With PBEsol, we obtain for CaAgRhH6 (F-43m, #216) (-0.75% uniaxial strain along [001]) (remark: without LO-TO splitting) a maximum zone-center phonon frequency (no LO-TO splitting) of 1905 cm⁻¹.
Calculations on MgHf2Au3 (P4/mmm, #123) with r2SCAN (remark: without LO-TO splitting) yield a maximum zone-center phonon frequency (no LO-TO splitting) of 234 cm⁻¹.
With PBEsol, we obtain for NiZnSi (P4_2/mmc, #131) (remark: without LO-TO splitting) a maximum zone-center phonon frequency (no LO-TO splitting) of 349 cm⁻¹.
Calculations on Sr2CuO3 (Immm, #71) (+2% uniaxial strain along [001]) with PBEsol (remark: without LO-TO splitting) yield a maximum zone-center phonon frequency (no LO-TO splitting) of 543 cm⁻¹.
With SevenNet-l3i5 (machine-learned potential), we obtain for Sr2NiCuP2 (P-6m2, #187) (remark: without LO-TO splitting) a maximum zone-center phonon frequency (no LO-TO splitting) of 261 cm⁻¹.
Calculations on Zn4S3Se (Pmm2) with SOGGA (remark: without LO-TO splitting) yield a maximum zone-center phonon frequency (no LO-TO splitting) of 332 cm⁻¹.
With PBEsol, we obtain for Cs2YbCl4 (I4/mmm, #139) (-0.75% biaxial strain in the (001) plane) (remark: without LO-TO splitting) a maximum zone-center phonon frequency (no LO-TO splitting) of 265 cm⁻¹.
With PBEsol, we obtain for In2SbAs (P-4m2, #115) (remark: without LO-TO splitting) a maximum zone-center phonon frequency (no LO-TO splitting) of 201 cm⁻¹.